{"formula": "Si(111), with one H on each top Si atom", "case": "etch step (*Si)GeH2(OH) + H(g) → *Si• + GeH3(OH)(g) (H• breaking the last Ge-Si back bond, from the Ge side), 1.15 nm² cell", "xc": "HSE06-D3(BJ)//r²SCAN+rVV10 with a ωB97M-V cluster correction", "remark": "not checked against measurements", "adsorption energy before reaction (negative if bound) [eV]": 0.02, "reaction energy (from the separated reactants to the separated products) [eV]": -0.73, "reaction energy (from the separated reactants to the adsorbed products, before desorption) [eV]": -1.04, "desorption energy of the gaseous product [eV]": 0.31}
{"formula": "a Si vacancy near the interface of ZrO2/SiO2 on Si(001)", "case": "7.2 Å into the Si from interface 1, the upper (001) face of Si against SiO2, at a site bonded to 4 Si, Fermi level at the VBM of Si, against Si", "xc": "HISS", "remark": "one site in one model; a nearby site is lower; a lower state of another sort isn't counted; not checked against measurements", "formation energy (charge +2) [eV]": 4.22, "formation energy (charge +1) [eV]": 4.22, "formation energy (charge 0) [eV]": 4.80}
{"formula": "reaction AlH3(N(CH3)3)* → AlH2(N(CH3)3)* + H* on Al/Cu-terminated θ-CuAl2(101)", "xc": "RPBE//rev-vdW-DF2", "remark": "the path may not begin at the reactant's pose; it probably has a faster way to split", "energy of the transition state relative to the gas-phase reactant [eV]": -0.08}
{"formula": "a-GaZnO (Ga:Zn = 5:1)", "case": "Ga atom (bonded to 5 O; to 4 O without the defect; 2.61 Å from the defect) at interstitial H (charge -1; as a hydroxyl; nearest metals Ga at 2.3 Å, Ga at 2.4 Å, Ga at 2.6 Å, Zn at 2.7 Å and Ga at 3.1 Å)", "xc": "HSE06 on r²SCAN geometries", "remark": "such values missed their lab check; a learned potential made the glass; metals trap two of the electrons", "quadrupole coupling C_Q of ⁷¹Ga [MHz]": -22.6}
{"formula": "clean GaAs(110) surface", "case": "reaction SiH4(g) → SiH3* + H* (dissociative adsorption; SiH3 goes to the As atom and H to the Ga atom) at two top atoms that face each other across a trough (bare Ga and bare As), 1.35 nm² surface cell", "xc": "r²SCAN+rVV10", "remark": "this method missed its lab check on barriers", "activation barrier (from the adsorbed state) [eV]": 0.55, "transition-state energy (relative to the separated reactants) [eV]": 0.20, "reverse barrier [eV]": 0.48, "overall barrier (largest rise from any state to a later one) [eV]": 0.55}
{"formula": "amorphous In-Ga-Zn-O (In:Ga:Zn = 2:1:1)", "case": "Zn atom (bonded to 6 O; 3.93 Å from the defect) at an O vacancy holding one H (charge -1; as H on metal; the missing O was bonded to 3 In and 1 Zn; nearest metals In at 1.8 Å, In at 2.1 Å, Zn at 2.2 Å, In at 2.3 Å and Ga at 3.2 Å)", "xc": "HSE06 on r²SCAN geometries", "remark": "such values missed their lab check; a learned potential made the glass; it may ionize in a larger cell; metals trap two of the electrons, and in HSE06 such forms are almost never as stable as charge +1; the sign means little, as η is near 1", "quadrupole coupling C_Q of ⁶⁷Zn [MHz]": -13.5}
{"formula": "aqueous Sc-N scission with HF2⁻ as the etching species (Sc(OH)F(H2O)-NHSc(OH)2(H2O) cluster for ScN)", "case": "with 3 extra explicit water molecules and 1 M etchant, route where the new group first attaches to the metal", "xc": "ωB97M-V/SMD//B3LYP-D4", "remark": "this method missed its lab check; includes the metal's uptake of water; the metal may hold too few waters; forms with a further bridge, which can be much lower, were left out", "Gibbs energy of the reactant complex relative to the separated reactants (25 °C) [kJ/mol]": -86.6, "Gibbs energy of the first transition state relative to the separated reactants (Sc-F forms, 25 °C) [kJ/mol]": -56.1, "Gibbs energy of the first intermediate relative to the separated reactants (with the bond whole and a new group other than water on the metal, 25 °C) [kJ/mol]": -116.7, "Gibbs energy of the second transition state relative to the separated reactants (Sc-F forms, 25 °C) [kJ/mol]": -87.2, "Gibbs energy of the second intermediate relative to the separated reactants (with the bond whole and a new group other than water on the metal, 25 °C) [kJ/mol]": -143.9, "Gibbs energy of the third transition state relative to the separated reactants (Sc-N breaks and H transfer, 25 °C) [kJ/mol]": -95.3}
{"formula": "densified a-SiO2", "case": "reaction Si-O + H2 → Si-H + H-O of one molecule with one Si-O bond, at the bond with the lowest-energy activated complex found", "xc": "r²SCAN+rVV10", "remark": "barely checked against measurements; the glass is a bond-switching model; probably about 0.2 eV too low, to judge by coupled cluster on molecules", "activation barrier (from the molecule's lowest state beside the bond) [eV]": 1.68}
{"formula": "TiSi", "sg": "Pnma, No. 62", "case": "sulfur hopping between interstitial positions", "xc": "RPBE on rescaled r²SCAN geometries", "remark": "not checked against measurements", "migration barrier for diffusion in three dimensions (without zero-point energy) [eV]": 2.11, "migration barrier for diffusion in three dimensions (with zero-point energy from r2SCAN) [eV]": 2.10}
{"formula": "hexagonal La2O3", "sg": "P-3m1", "case": "Zr on La's site next to a vacancy of O, charge 0, spin 1/2, on the O site with 4 La at a mean 2.39 Å, about Cs symmetry, nucleus: La with 7 O at 2.36 to 2.69 Å, 5.85 Å from the atom with the most spin", "xc": "PBEsol on HSE06 geometries", "remark": "this charge is never the stable one", "net spin on the atom (in its Voronoi cell) [electrons]": 0.013}
{"formula": "amorphous In-Ga-Zn-O (In:Ga:Zn = 10:1:1)", "case": "O atom (bonded to 4 In; 3.75 Å from the defect) at an O vacancy holding one H (charge -1; as H on metal; the missing O was bonded to 4 In; nearest metals In at 1.7 Å, In at 1.9 Å, In at 2.6 Å, In at 2.6 Å and In at 4.0 Å)", "xc": "DFT-r2SCAN", "remark": "not checked against measurements; a learned potential made the glass; it may ionize in a larger cell; metals trap two of the electrons, and in HSE06 such forms are almost never as stable as charge +1; without the cell's charged background, about 0.2 eV higher per unit of positive charge; with the core hole its sign may differ", "initial-state O 1s binding-energy shift (relative to its element's mean in the defect-free film) [eV]": -0.05, "initial-state O 1s binding-energy shift (relative to the same atom without the defect) [eV]": -0.04}
{"formula": "HfZrO4", "sg": "Pc", "case": "F on O's site next to Ti on Hf's site, polar orthorhombic phase, Hf and Zr in alternate (001) planes, charge 0, spin 1/2, on the O site with 2 Hf and 1 Zr at a mean 2.11 Å, about C1 symmetry, nucleus: Ti with 6 O at 2.02 to 2.43 Å and 1 F at 2.15 Å, part of the defect and with the most spin", "xc": "DD-PBE0 on HSE06 geometries", "remark": "not checked against measurements", "quadrupole coupling eQVzz/h of ⁴⁷Ti [MHz]": 48.6}
{"formula": "amorphous In-Ga-Zn oxide (In:Ga:Zn = 3:2:1)", "case": "O atom (of a hydroxyl; neighbours Ga at 1.87 Å (which has 4 O), In at 2.18 Å (6 O); H at 1.028 Å; 1.03 Å from the defect) at interstitial H (charge +1; as a hydroxyl; nearest metals Ga at 2.3 Å, Zn at 2.5 Å, Ga at 2.7 Å, In at 2.7 Å and Ga at 3.0 Å), 1 eV broadening, energy scale calibrated to ZnO's measured peak", "xc": "r²SCAN with half a core hole", "remark": "such values missed their lab check; a learned potential made the glass", "onset of the O K-edge absorption (where the cross-section reaches 0.25 Mb) [eV]": 533.50, "centroid of the O K-edge absorption (over 528 to 548 eV) [eV]": 540.29, "peak energy of the O K-edge absorption (1st of 3 peaks) [eV]": 535.0, "peak energy of the O K-edge absorption (2nd of 3 peaks) [eV]": 539.0, "peak energy of the O K-edge absorption (3rd of 3 peaks) [eV]": 542.0}
{"formula": "Pd2Si", "sg": "P-62m, No. 189", "case": "point defect Cu_Pd, lowest-energy inequivalent site", "xc": "RPBE on r²SCAN geometries", "remark": "not checked against measurements", "solution energy (against bulk Cu and bulk Pd) [eV]": 0.83}
{"formula": "monoclinic ZrO2", "sg": "P21/c", "case": "As on O's site, on the O site with 3 Zr neighbours at a mean 2.09 Å, net spin 0 μB at charge +3 and 1 μB at charge +2, in a metastable form at charge +3", "xc": "DFT-r2SCAN", "remark": "it has rearranged away from the named sites; one charge is never the lowest (negative U); such barriers missed their lab check, and real ones can be far lower", "classical capture barrier from the configuration-coordinate curves (electron capture at charge +3) [eV]": 0.33, "Marcus capture barrier (electron capture at charge +3) [eV]": 0.10}
{"formula": "GaN", "case": "V_Ga–F_i complex, μ_tot(q = -1) = 1 μB, μ_tot(q = -2) = 0 μB", "xc": "DFT-r2SCAN", "remark": "the spin is unsure", "mass-weighted displacement ΔQ between the charge states (-1/-2) [amu^½ Å]": 1.73, "largest displacement of an atom between the charge states (-1/-2) [Å]": 0.22}
{"formula": "carbon interstitial (C_i) in the vicinity of the SiO2–4H-SiC(1-100) interface", "case": "0.9 Å into the 4H-SiC from interface 1, bonded to 3 C at charge +2, bonded to 3 C + 1 Si at charge -2, Fermi level at the VBM of 4H-SiC, against graphite", "xc": "DFT-r2SCAN", "remark": "one site in one model; includes a wider rearrangement of the stack; not checked against measurements", "formation energy (charge +2) [eV]": 1.93}
{"formula": "SnS2", "sg": "P-3m1, No. 164", "case": "1T, (0001)[1-100] shear, other stresses relaxed", "xc": "optB88-vdW", "remark": "the indices depend on the axes' setting, which may be turned 180° about c from the usual one", "true shear stress (at 14% shear strain) [GPa]": 0.31}
{"formula": "4H-SiC", "case": "fluorine replacing carbon next to vanadium replacing silicon, 4H polytype, charge 0, spin 1, on the hexagonal site of Si and the quasi-cubic site of C, about Cs symmetry, nucleus: V with 1 F at 1.95 Å and 3 C at 1.99 to 2.01 Å, part of the defect and with the most spin", "xc": "r²SCAN on HSE06 geometries", "remark": "transition-metal guests' couplings missed their lab check; the orbital term is left out, and may be large", "isotropic ⁵¹V hyperfine coupling a [MHz]": -8.36, "axial ⁵¹V hyperfine coupling b (A∥ = a + 2b) [MHz]": -30.2}
{"formula": "short-circuited stack of SrO-ended SrRuO3(001) bottom electrode, tetragonal P4mm BaTiO3 (001) film and SrO-ended SrMoO3(001) top electrode", "case": "17 cation planes thick, ending in TiO2, cubic perovskite SrRuO3 and cubic perovskite SrMoO3 strained to fit the film, abrupt single-domain model, polarized away from the top interface", "xc": "PBEsol on r²SCAN+rVV10 geometries", "remark": "not checked against measurements; sensitive to the k-mesh; sensitive to spin; a band edge is near the Fermi level in r2SCAN+rVV10, so carriers may spill into the film", "out-of-plane electric field in the film (negative if it opposes the polarization) [MV/cm]": -0.8}
{"formula": "bare Mo(110)", "case": "band of the wag of CH2 bonded to C and three Mo (one mode per cell) at the reacting site before the step Et* + H* → C2H6 (earlier: C2H6 dissociates at a bond to H), 1.1 nm² cell", "xc": "DFT-PBEsol", "remark": "not checked against measurements", "infrared intensity (per cell, field normal to the surface) [km/mol]": 1.2}
{"formula": "amorphous Ru48Mo12N40", "case": "melt-quenched", "xc": "DFT-PBEsol", "remark": "some light atoms bonded to each other; not fully relaxed; a learned potential made the glass", "typical distance from Mo to the nearest Mo [Å]": 3.10, "typical distance from Mo to the nearest N [Å]": 1.97, "typical distance from Mo to the nearest Ru [Å]": 2.67, "typical distance from N to the nearest N [Å]": 2.69, "typical distance from N to the nearest Ru [Å]": 1.95, "typical distance from Ru to the nearest Ru [Å]": 2.58}
{"formula": "LaCl3 (10-10)", "case": "reaction La(C2H5)* + 2 Cl* → La vacancy + LaCl2(C2H5)(g) at a top La atom (originally bonded to 8 Cl), 1.96 nm² surface cell", "xc": "r²SCAN+rVV10", "remark": "not checked against measurements", "desorption energy of the etch product [eV]": 4.69}
{"formula": "reactant complex (RC) of the protolysis Ti(NH2)3I(g) + NH3(g) → Ti(NH2)4(g) + HI(g)", "case": "calculated as a singlet", "xc": "r²SCAN-D4//ωB97X-D3(BJ)", "remark": "not checked against measurements", "enthalpy at 298 K relative to the separated reactants [kJ/mol]": -41.3}